Simulation summary

| Compound | System | Functional | Remark | Surface reaction barrier from the adsorbed reactant, E$_{act}$ [eV] | E$_{TS}$ relative to separated reactants [eV] | Backward barrier from the adsorbed products [eV] | Overall energy barrier including desorption (largest rise from any state to a later one) [eV] |
|---|---|---|---|---|---|---|---|
| α-cristobalite SiO$_{2}$(101) terminated by 4.9 non-geminal single silanol groups per nm² | reaction O-SiMe2(NMe2)* + H → O-SiMe2* + HNMe2 (ligand's removal by a hydrogen atom; following O-H* + SiMe2(NMe2)2 → O-SiMe2(NMe2)* + HNMe2; the grafted Si is bonded to one O of the surface), cell cross-section 1.63 nm² parallel to the surface | RPBE//r2SCAN+rVV10 | not checked against measurements; the saddle covers only part of the step | -0.02 | 0.07 | 0.04 | 0.10 |